{"compound": "In replacing Al near the interface of an amorphous Al2O3 layer on amorphous In3GaZn2O8", "system": "5.3 Å into the amorphous Al2O3 from interface 1, at a site bonded to 5 O", "method": "HISS", "remark": "one site in one model; shallow levels aren't counted", "stable charge across the gap of amorphous In3GaZn2O8 [e]": 0.00}